Calculated properties

Formula & Space group & System & Theory & Remark & Result \\
\hline
wurtzite aluminum nitride & No. 186 & molybdenum dopant on an aluminum site, 1 × 10^20 defects per cm^3, each with charge -1 and 4 unpaired electrons, no phonon scattering by free carriers & PBEsol (partly with r2SCAN force constants) + T-matrix and Boltzmann transport & the same calculation in r2SCAN missed its lab check on dopants that give free carriers; leaves out scattering by the defect's spin or reorientation; rough, as an atom is too loosely held to be harmonic; rough, as its distortion may be an artifact of one k-point & average phonon-defect scattering rate at 2 THz due to the mass difference only 1.2 ns⁻¹; average phonon-defect scattering rate at 3 THz due to the mass difference only 9.4 ns⁻¹; average phonon-defect scattering rate at 4 THz due to the mass difference only 69 ns⁻¹; average phonon-defect scattering rate at 6 THz due to the mass difference only 140 ns⁻¹; average phonon-defect scattering rate at 8 THz due to the mass difference only 64 ns⁻¹; average phonon-defect scattering rate at 12 THz due to the mass difference only 60 ns⁻¹ \\
rutile tin dioxide & No. 136 & phosphorus dopant on an oxygen site, defect charge +3, off-center P resembling an interstitial next to a vacancy, scattering by free carriers excluded, 1e20 defects per cm³ & PBEsol (partly with r2SCAN force constants) + T-matrix and Boltzmann transport & the same calculation in r2SCAN missed its lab check on dopants that give free carriers & average phonon-defect scattering rate at 1.5 THz due to the mass difference only 0.014 ns⁻¹; average phonon-defect scattering rate at 2 THz due to the mass difference only 0.044 ns⁻¹; average phonon-defect scattering rate at 3 THz due to the mass difference only 0.47 ns⁻¹; average phonon-defect scattering rate at 4 THz due to the mass difference only 6.3 ns⁻¹; average phonon-defect scattering rate at 6 THz due to the mass difference only 18 ns⁻¹; average phonon-defect scattering rate at 8 THz due to the mass difference only 6.7 ns⁻¹ \\
4H-silicon carbide & - & cadmium dopant on a silicon site, 4H structure, defect on Si_h with net charge +1 and 3 unpaired electrons, carrier scattering not included, 1e20 defects per cm³ & r2SCAN + T-matrix and Boltzmann transport & this method missed its lab check on dopants that give free carriers; leaves out scattering by the defect's spin or reorientation & average phonon-defect scattering rate at 2 THz due to the mass difference only 0.82 ns⁻¹; average phonon-defect scattering rate at 3 THz due to the mass difference only 6.2 ns⁻¹; average phonon-defect scattering rate at 4 THz due to the mass difference only 40 ns⁻¹; average phonon-defect scattering rate at 6 THz due to the mass difference only 360 ns⁻¹; average phonon-defect scattering rate at 8 THz due to the mass difference only 83 ns⁻¹; average phonon-defect scattering rate at 12 THz due to the mass difference only 64 ns⁻¹ \\
zinc-blende boron phosphide & - & tungsten dopant on a boron site, uncharged, spin moment 1 μ_B per defect, 1e20 defects per cm³ & HSE06 (partly with r2SCAN force constants) + T-matrix and Boltzmann transport & the same calculation in r2SCAN missed its lab check; leaves out scattering by the defect's spin or reorientation; rough, as its electronic state depends on the k-points; the force constants are rough & average phonon-defect scattering rate at 1.5 THz due to the mass difference only 1.5 ns⁻¹; average phonon-defect scattering rate at 2 THz due to the mass difference only 6.4 ns⁻¹; average phonon-defect scattering rate at 3 THz due to the mass difference only 140 ns⁻¹; average phonon-defect scattering rate at 4 THz due to the mass difference only 690 ns⁻¹; average phonon-defect scattering rate at 6 THz due to the mass difference only 79 ns⁻¹; average phonon-defect scattering rate at 8 THz due to the mass difference only 70 ns⁻¹ \\
bixbyite indium oxide & No. 206 & manganese dopant on an indium site, C2-symmetric In site, charge +2, 2 unpaired electrons, free-carrier scattering excluded, 1×10²⁰ defects cm⁻³ & PBEsol (partly with r2SCAN force constants) + T-matrix and Boltzmann transport & the same calculation in r2SCAN missed its lab check on dopants that give free carriers; leaves out scattering by the defect's spin or reorientation & average phonon-defect scattering rate at 0.5 THz due to the mass difference only 0.0046 ns⁻¹; average phonon-defect scattering rate at 1 THz due to the mass difference only 0.070 ns⁻¹; average phonon-defect scattering rate at 1.5 THz due to the mass difference only 0.35 ns⁻¹; average phonon-defect scattering rate at 2 THz due to the mass difference only 1.1 ns⁻¹; average phonon-defect scattering rate at 3 THz due to the mass difference only 5.9 ns⁻¹; average phonon-defect scattering rate at 4 THz due to the mass difference only 22 ns⁻¹ \\
alpha-beryllium oxide & - & boron dopant on an oxygen site, defect charge -3, concentration 1e20 cm⁻³, carrier-phonon scattering not included & HSE06 (partly with r2SCAN force constants) + T-matrix and Boltzmann transport & the same calculation in r2SCAN missed its lab check on dopants that give free carriers & average phonon-defect scattering rate at 3 THz due to the mass difference only 0.015 ns⁻¹; average phonon-defect scattering rate at 4 THz due to the mass difference only 0.047 ns⁻¹; average phonon-defect scattering rate at 6 THz due to the mass difference only 0.23 ns⁻¹; average phonon-defect scattering rate at 8 THz due to the mass difference only 0.77 ns⁻¹; average phonon-defect scattering rate at 12 THz due to the mass difference only 6.7 ns⁻¹; average phonon-defect scattering rate at 16 THz due to the mass difference only 11 ns⁻¹ \\
cubic indium arsenide & No. 216 & tin dopant on an arsenic site, 1 × 10^20 defects per cm^3, each with charge +1 and 2 unpaired electrons, no phonon scattering by free carriers & r2SCAN + T-matrix and Boltzmann transport & this method missed its lab check on dopants that give free carriers; leaves out scattering by the defect's spin or reorientation; rough, as its electronic state depends on the k-points; the host's gap nearly or wholly closes in this functional; sensitive to a small gap between the defect's levels & average phonon-defect scattering rate at 0.5 THz due to the mass difference only 0.0096 ns⁻¹; average phonon-defect scattering rate at 1 THz due to the mass difference only 0.29 ns⁻¹; average phonon-defect scattering rate at 1.5 THz due to the mass difference only 4.3 ns⁻¹; average phonon-defect scattering rate at 2 THz due to the mass difference only 2.0 ns⁻¹ \\
zinc-blende ZnSe & - & germanium dopant on a zinc site, with 1 × 10²⁰ cm⁻³ of charge-neutral defects & PBEsol (partly with r2SCAN force constants) + T-matrix and Boltzmann transport & the same calculation in r2SCAN missed its lab check; from a small supercell, whose images affect the defect strongly & average phonon-defect scattering rate at 0.5 THz due to the mass difference only 0.00025 ns⁻¹; average phonon-defect scattering rate at 1 THz due to the mass difference only 0.0063 ns⁻¹; average phonon-defect scattering rate at 1.5 THz due to the mass difference only 0.091 ns⁻¹; average phonon-defect scattering rate at 2 THz due to the mass difference only 0.56 ns⁻¹; average phonon-defect scattering rate at 3 THz due to the mass difference only 0.36 ns⁻¹ \\
wurtzite indium nitride & No. 186 & carbon dopant on an indium site, 1×10²⁰ cm⁻³ defects in the +1 charge state, C displaced from the lattice site on relaxation, without phonon–carrier scattering & r2SCAN + T-matrix and Boltzmann transport & this method missed its lab check on dopants that give free carriers & average phonon-defect scattering rate at 0.5 THz due to the mass difference only 0.016 ns⁻¹; average phonon-defect scattering rate at 1 THz due to the mass difference only 0.23 ns⁻¹; average phonon-defect scattering rate at 1.5 THz due to the mass difference only 1.0 ns⁻¹; average phonon-defect scattering rate at 2 THz due to the mass difference only 3.0 ns⁻¹; average phonon-defect scattering rate at 3 THz due to the mass difference only 22 ns⁻¹; average phonon-defect scattering rate at 4 THz due to the mass difference only 52 ns⁻¹ \\
zinc-blende GeSi & - & iridium dopant on a germanium site, ordered cell, neutral defect with 1 unpaired spin, defect density 1e20 cm⁻³ & PBEsol (partly with r2SCAN force constants) + T-matrix and Boltzmann transport & the same calculation in r2SCAN missed its lab check; leaves out scattering by the defect's spin or reorientation; from a small supercell, whose images affect the defect strongly; the real, disordered material conducts heat much less well & average phonon-defect scattering rate at 0.5 THz due to the mass difference only 0.035 ns⁻¹; average phonon-defect scattering rate at 1 THz due to the mass difference only 0.80 ns⁻¹; average phonon-defect scattering rate at 1.5 THz due to the mass difference only 9.5 ns⁻¹; average phonon-defect scattering rate at 2 THz due to the mass difference only 140 ns⁻¹; average phonon-defect scattering rate at 3 THz due to the mass difference only 32 ns⁻¹; average phonon-defect scattering rate at 4 THz due to the mass difference only 33 ns⁻¹ \\
beta-gallium oxide & No. 12 & carbon dopant on an oxygen site, three-coordinated O site next to two tetrahedral Ga, q = -1, 1 unpaired electron, carrier scattering omitted, defect concentration 1×10²⁰ cm⁻³ & HSE06 (partly with r2SCAN force constants) + T-matrix and Boltzmann transport & the same calculation in r2SCAN missed its lab check on dopants that give free carriers; leaves out scattering by the defect's spin or reorientation; the longest shear waves are probably too slow & average phonon-defect scattering rate at 1 THz due to the mass difference only 0.00023 ns⁻¹ \\
ZnInGaO4 & R3m & Ag on Zn's site, ordered model, charge +1, no free-carrier scattering, 1e20 defects/cm³ & PBEsol (partly with r2SCAN force constants) + T-matrix and Boltzmann transport & the same calculation in r2SCAN missed its lab check on dopants that give free carriers; the real, disordered material conducts heat much less well & average phonon-defect scattering rate at 0.5 THz due to the mass difference only 0.0025 ns⁻¹; average phonon-defect scattering rate at 1 THz due to the mass difference only 0.048 ns⁻¹; average phonon-defect scattering rate at 1.5 THz due to the mass difference only 0.34 ns⁻¹; average phonon-defect scattering rate at 2 THz due to the mass difference only 2.1 ns⁻¹; average phonon-defect scattering rate at 3 THz due to the mass difference only 25 ns⁻¹; average phonon-defect scattering rate at 4 THz due to the mass difference only 26 ns⁻¹ \\
silicon-I & - & rhodium substitutional, defect charge -1, concentration 1e20 cm⁻³, carrier-phonon scattering not included & r2SCAN + T-matrix and Boltzmann transport & this method missed its lab check on dopants that give free carriers; rough, as its electronic state depends on the k-points; its structure depends on the supercell's size & average phonon-defect scattering rate at 1 THz due to the mass difference only 0.22 ns⁻¹; average phonon-defect scattering rate at 1.5 THz due to the mass difference only 1.4 ns⁻¹; average phonon-defect scattering rate at 2 THz due to the mass difference only 7.0 ns⁻¹; average phonon-defect scattering rate at 3 THz due to the mass difference only 210 ns⁻¹; average phonon-defect scattering rate at 4 THz due to the mass difference only 93 ns⁻¹; average phonon-defect scattering rate at 6 THz due to the mass difference only 55 ns⁻¹ \\
hexagonal gallium nitride & - & niobium dopant on a gallium site, charge state +1, 1 unpaired electron, free-carrier scattering neglected, defect concentration 1 × 10²⁰ cm⁻³ & HSE06 (partly with r2SCAN force constants) + T-matrix and Boltzmann transport & the same calculation in r2SCAN missed its lab check on dopants that give free carriers; leaves out scattering by the defect's spin or reorientation; from a small supercell, whose images affect the defect strongly & average phonon-defect scattering rate at 1 THz due to the mass difference only 0.0049 ns⁻¹; average phonon-defect scattering rate at 1.5 THz due to the mass difference only 0.027 ns⁻¹; average phonon-defect scattering rate at 2 THz due to the mass difference only 0.095 ns⁻¹; average phonon-defect scattering rate at 3 THz due to the mass difference only 0.71 ns⁻¹; average phonon-defect scattering rate at 4 THz due to the mass difference only 5.3 ns⁻¹; average phonon-defect scattering rate at 6 THz due to the mass difference only 9.7 ns⁻¹ \\